| Crystal | Symmetry | Case | Functional | Remark | Result |
|---|---|---|---|---|---|
| aluminum | Fm-3m, cubic | unsupported (110) film with a thickness of 1.83 nm, made, 13-layer slab | r2SCAN | - | relaxed interlayer distance between layers 1 and 2 from the top 1.319 Å; relaxed interlayer distance between layers 2 and 3 from the top 1.450 Å; relaxed interlayer distance between layers 3 and 4 from the top 1.393 Å |
| reaction Ru(chd)(CO)3* + O* → Ru(cyclo[CH2CHCHCHCHCH])(CO)3* + OH* on Ru(0001) | - | chd: 1,3-cyclohexadiene | r²SCAN+rVV10//rev-vdW-DF2 | this method puts whole depositions too far uphill | reaction energy for separately adsorbed reactants and products 0.42 eV |
| TaH3 on N-terminated ε-TaN(10-11) | - | - | rev-vdW-DF2 | - | shortest Ta–N bond length between adsorbate and surface 2.03 Å; nearest-neighbor distance from adsorbate Ta to surface Ta 2.81 Å; shortest H–Ta bond length between adsorbate and surface 1.91 Å; longest Ta-H bond length in the adsorbate 1.93 Å |
| indium gallium zinc oxide | R3m, rhombohedral | tantalum substituting for indium (Ta_In), ordered structure, charge state +2, phonon-carrier scattering neglected, directionally averaged | PBEsol (partly with r²SCAN force constants) + T-matrix and Boltzmann transport | the same calculation in r2SCAN missed its lab check on dopants that give free carriers; the defect's scattering is probably a little low; the real, disordered material conducts heat much less well | kL (300 K, defect conc. 1e17 cm⁻³) 23.2 W/(m K); κph (T = 300 K, n_def = 1 × 10¹⁸ cm⁻³) 23.1 W/(m K); lattice thermal conductivity κl (300 K, 1e19 defects/cm³) 22.5 W/(m K); phonon thermal conductivity at 300 K and a defect density of 1 × 10²⁰ cm⁻³ 18.9 W/(m K); lattice thermal conductivity (LTC) with 1 × 10^21 defects/cm^3 at T = 300 K 11.3 W/(m K) |
| amorphous phase of In-Ga-Zn-O with 4:1:1 cation stoichiometry | - | O atom (bonded to 2 In and 2 Ga; 2.59 Å from the defect) at an O vacancy holding one H (charge +1; as H on metal; the missing O was bonded to 3 In and 1 Ga; nearest metals In at 2.2 Å, In at 2.3 Å, Zn at 2.8 Å, In at 2.8 Å and Ga at 3.3 Å) | r2SCAN | such values missed their lab check; a learned potential made the glass | ¹⁷O quadrupole coupling constant (C_Q) -2.48 MHz; electric-field-gradient (EFG) asymmetry η 0.43 |
| gaseous NF2⁺ | - | singlet, cation of: nitrogen difluoride | ωB97X-D3(BJ) | - | Hirshfeld charge q(N) 0.47 e; q_Hirshfeld per F atom 0.26 e |
| Mo(110), with half a layer of O in threefold hollows (2×1) | - | surface Mo atom (bonded to 2 O and 10 Mo, and to O of the adsorbate; 1.1 Å below the adsorbate-free surface's top heavy atom) beside intact adsorbed OH, coverage 0.89 per nm² | r²SCAN on r²SCAN+rVV10 geometries | - | initial-state Bader charge of Mo (no core hole) 0.80 e; final-state partial charge on Mo from Bader analysis, including the charge of the core hole 0.34 e |
| dissociation of adsorbed SiCl2 into adsorbed SiCl and Cl on Si/Ti-terminated C54 TiSi2(131) (a < b < c setting) | - | - | rev-vdW-DF2 | not checked against measurements | reaction energy for separately adsorbed reactants and products -0.21 eV |
| organosilicate glass (SiCOH) with one methyl group to each Si (modelled as Si22C22O33H66) | - | one H2 molecule, at one cell's lowest site, centred 2.46 Å from the nearest atom of the undisturbed glass, closest contact H to H 2.63 Å | PBE0-D3(BJ) on r²SCAN+rVV10 geometries | not checked against measurements; the glass is a bond-switching model | E_sol (vs. free gas, < 0 if bound) -0.12 eV |
| Cr3Si-type trimolybdenum silicide | - | single-crystalline, specularity parameter p = 0, average over crystal orientations | PBEsol + a Boltzmann size-effect model | not checked against measurements; its bulk resistivity comes from a calculation that missed its lab check | electrical resistivity as a 5 nm thin film at 295 K 21.5 micro-ohm cm; electrical resistivity as a 10 nm thin film at 295 K 17.0 micro-ohm cm; electrical resistivity as a 20 nm thin film at 295 K 14.6 micro-ohm cm; electrical resistivity as a 50 nm thin film at 295 K 13.3 micro-ohm cm |
| the reaction Si3H8* → SiH3SiH2SiH2* + H* on Ni/Si-terminated NiSi(010) (axes b < a < c) | - | - | r²SCAN+rVV10//rev-vdW-DF2 | the same calculation in rev-vdW-DF2 missed its lab check; the barrier may be too low, as DFT didn't follow the whole path | ETS relative to the gas-phase reactant -1.54 eV |
| silicon | - | interstitial osmium (Os_i), charge +1, spin 1/2, about D2d symmetry, nucleus: Si with 4 Si at 2.33 to 2.36 Å, 4.79 Å from the atom with the most spin, mean of 4 alike | HSE06 | sensitive to the k-mesh | net spin within the atom's Voronoi cell 0.001 electrons; site-projected net spin of s character (PAW sphere) -0.001 electrons; p-projected spin magnetization within the atom's PAW sphere -0.003 electrons; d-orbital spin population in the atom's PAW sphere 0.001 electrons |